Calculated properties

At the r2SCAN level, Na2Mg2WO6 (sodium magnesium tungsten oxide) in No. 12 shows a field gradient Vzz (Na) of -0.93 ×10²¹ V/m², a field gradient's asymmetry (Na) of 0.40, a quadrupole coupling size (Na) of 2.35 MHz, a highest NQR line (Na) of 1.21 MHz, a field gradient Vzz (Mg) of 0.91 ×10²¹ V/m² and a field gradient's asymmetry (Mg) of 0.23.
According to r2SCAN, CaPd2B (calcium palladium boride) in No. 180 has a field gradient Vzz (Ca) of -0.99 ×10²¹ V/m², a field gradient's asymmetry (Ca) of 0.26, a quadrupole coupling size (Ca) of 0.973 MHz, a highest NQR line (Ca) of 0.207 MHz, a field gradient Vzz (Pd) of 6.99 ×10²¹ V/m² and a field gradient's asymmetry (Pd) of 0.85.
At the r2SCAN level, intermetallic MnFeNi14 in No. 123 shows a field gradient Vzz (Mn) of -0.42 ×10²¹ V/m², a field gradient's asymmetry (Mn) of 0.00, a quadrupole coupling size (Mn) of 3.35 MHz, a highest NQR line (Mn) of 1.00 MHz, a field gradient Vzz (Fe) of -1.05 ×10²¹ V/m² and a field gradient's asymmetry (Fe) of 0.00.
At the r2SCAN level, LaNiRuSi2 (lanthanum nickel ruthenium silicide) in No. 119 shows a field gradient Vzz (Si) of -2.77 ×10²¹ V/m² and a field gradient's asymmetry (Si) of 0.89.
According to r2SCAN+rVV10, C8H7BaNO5 in P-1 has a field gradient Vzz (Ba) of 8.83 ×10²¹ V/m², a field gradient's asymmetry (Ba) of 0.59, a quadrupole coupling size (Ba) of 50.4 MHz, a highest NQR line (Ba) of 26.6 MHz, a field gradient Vzz (N) of -8.08 ×10²¹ V/m² and a field gradient's asymmetry (N) of 0.35.
At the r2SCAN level, L10 PdZn in P4/mmm shows a field gradient Vzz (Pd) of -1.40 ×10²¹ V/m², a field gradient's asymmetry (Pd) of 0.00, a quadrupole coupling size (Pd) of 22.4 MHz, a highest NQR line (Pd) of 6.71 MHz, a field gradient Vzz (Zn) of 0.85 ×10²¹ V/m² and a field gradient's asymmetry (Zn) of 0.00.
According to r2SCAN+U, FeNbO4 (iron niobium oxide) in No. 30 has a field gradient Vzz (Fe) of 1.84 ×10²¹ V/m², a field gradient's asymmetry (Fe) of 0.74, a field gradient Vzz (Nb) of 10.5 ×10²¹ V/m², a field gradient's asymmetry (Nb) of 0.52, a quadrupole coupling size (Nb) of 80.9 MHz and a highest NQR line (Nb) of 13.2 MHz.
According to r2SCAN, Cr4GaGeN2 in P-6m2 has a field gradient Vzz (Ga) of -12.7 ×10²¹ V/m², a field gradient's asymmetry (Ga) of 0.17, a quadrupole coupling size (Ga) of 52.4 MHz, a highest NQR line (Ga) of 26.3 MHz, a field gradient Vzz (Ge) of -15.7 ×10²¹ V/m² and a field gradient's asymmetry (Ge) of 0.23.
At the r2SCAN level, intermetallic BaCaAu3 in No. 63 shows a field gradient Vzz (Ba) of -1.77 ×10²¹ V/m², a field gradient's asymmetry (Ba) of 0.56, a quadrupole coupling size (Ba) of 10.1 MHz, a highest NQR line (Ba) of 5.30 MHz, a field gradient Vzz (Ca) of 0.78 ×10²¹ V/m² and a field gradient's asymmetry (Ca) of 0.17.
According to r2SCAN, La4Ga2Si5 (lanthanum gallium silicide) in No. 10 has a field gradient Vzz (Ga) of 1.80 ×10²¹ V/m², a field gradient's asymmetry (Ga) of 0.07, a quadrupole coupling size (Ga) of 7.43 MHz and a highest NQR line (Ga) of 3.72 MHz.
At the r2SCAN level, hexagonal LiBH4 in No. 186 shows a field gradient Vzz (Li) of 0.123 ×10²¹ V/m², a field gradient's asymmetry (Li) of 0.00, a quadrupole coupling size (Li) of 0.119 MHz, a highest NQR line (Li) of 0.060 MHz, a field gradient Vzz (B) of 0.152 ×10²¹ V/m² and a field gradient's asymmetry (B) of 0.00.
According to r2SCAN, V3Sb(PO4)6 in P1 has a field gradient Vzz (Sb) of 1.29 ×10²¹ V/m², a field gradient's asymmetry (Sb) of 0.35, a quadrupole coupling size (Sb) of 17.0 MHz and a highest NQR line (Sb) of 4.98 MHz.
At the r2SCAN level, Sc3BO6 in Cmc21 shows a field gradient Vzz (B) of -0.16 ×10²¹ V/m², a field gradient's asymmetry (B) of 0.81, a quadrupole coupling size (B) of 0.157 MHz and a highest NQR line (B) of 0.087 MHz.
At the r2SCAN+U level, Cs2NiIrO6 (cesium nickel iridium oxide) in No. 164 shows a field gradient Vzz (Cs) of 5.94 ×10²¹ V/m², a field gradient's asymmetry (Cs) of 0.02, a quadrupole coupling size (Cs) of 0.492 MHz, a highest NQR line (Cs) of 0.105 MHz, a field gradient Vzz (Ni) of 3.04 ×10²¹ V/m² and a field gradient's asymmetry (Ni) of 0.01.
At the r2SCAN level, Nb2V3W in R-3m shows a field gradient Vzz (Nb) of 0.35 ×10²¹ V/m², a field gradient's asymmetry (Nb) of 0.00, a quadrupole coupling size (Nb) of 2.73 MHz, a highest NQR line (Nb) of 0.455 MHz, a field gradient Vzz (V) of 1.05 ×10²¹ V/m² and a field gradient's asymmetry (V) of 0.66.
At the r2SCAN+rVV10 level, RbAu2PS4 in No. 23 shows a field gradient Vzz (S) of 17.6 ×10²¹ V/m², a field gradient's asymmetry (S) of 0.88, a quadrupole coupling size (S) of 29.6 MHz and a highest NQR line (S) of 16.6 MHz.
At the r2SCAN level, Ba2H3Cl in P-3m1 shows a field gradient Vzz (Ba) of 8.72 ×10²¹ V/m², a field gradient's asymmetry (Ba) of 0.00, a quadrupole coupling size (Ba) of 49.8 MHz, a highest NQR line (Ba) of 24.9 MHz, a field gradient Vzz (Cl) of -0.55 ×10²¹ V/m² and a field gradient's asymmetry (Cl) of 0.00.
At the r2SCAN level, BaGeTeO6 in No. 163 shows a field gradient Vzz (Ba) of -15.2 ×10²¹ V/m², a field gradient's asymmetry (Ba) of 0.00, a quadrupole coupling size (Ba) of 86.8 MHz, a highest NQR line (Ba) of 43.4 MHz, a field gradient Vzz (Ge) of 0.84 ×10²¹ V/m² and a field gradient's asymmetry (Ge) of 0.00.
According to r2SCAN, Zr2CuSi (zirconium copper silicide) in No. 11 has a field gradient Vzz (Cu) of -1.15 ×10²¹ V/m², a field gradient's asymmetry (Cu) of 0.70, a quadrupole coupling size (Cu) of 6.10 MHz, a highest NQR line (Cu) of 3.29 MHz, a field gradient Vzz (Si) of 0.36 ×10²¹ V/m² and a field gradient's asymmetry (Si) of 0.52.
At the r2SCAN level, intermetallic Ca2RuPdSn4 in No. 38 shows a field gradient Vzz (Ru) of -4.42 ×10²¹ V/m², a field gradient's asymmetry (Ru) of 0.58, a quadrupole coupling size (Ru) of 49.2 MHz, a highest NQR line (Ru) of 13.9 MHz, a field gradient Vzz (Pd) of 3.37 ×10²¹ V/m² and a field gradient's asymmetry (Pd) of 0.71.
At the r2SCAN+rVV10 level, Ba2InPaS6 (barium indium protactinium sulfide) in No. 14 shows a field gradient Vzz (Ba) of -4.28 ×10²¹ V/m², a field gradient's asymmetry (Ba) of 0.79, a quadrupole coupling size (Ba) of 24.4 MHz, a highest NQR line (Ba) of 13.4 MHz, a field gradient Vzz (In) of 1.28 ×10²¹ V/m² and a field gradient's asymmetry (In) of 0.14.
According to r2SCAN+rVV10, C14H19NO2 in No. 4 has a field gradient Vzz (N) of -6.60 ×10²¹ V/m², a field gradient's asymmetry (N) of 0.37, a quadrupole coupling size (N) of 3.26 MHz and a highest NQR line (N) of 2.75 MHz.
At the r2SCAN+rVV10 level, SrCaN (strontium calcium nitride) in No. 11 shows a field gradient Vzz (Sr) of 2.52 ×10²¹ V/m², a field gradient's asymmetry (Sr) of 0.46, a quadrupole coupling size (Sr) of 18.6 MHz, a highest NQR line (Sr) of 3.04 MHz, a field gradient Vzz (Ca) of 1.54 ×10²¹ V/m² and a field gradient's asymmetry (Ca) of 0.73.
According to r2SCAN, BaCePt2As2 (barium cerium platinum arsenide) in No. 164 has a field gradient Vzz (Ba) of -7.04 ×10²¹ V/m², a field gradient's asymmetry (Ba) of 0.00, a quadrupole coupling size (Ba) of 40.2 MHz, a highest NQR line (Ba) of 20.1 MHz, a field gradient Vzz (As) of -14.4 ×10²¹ V/m² and a field gradient's asymmetry (As) of 0.00.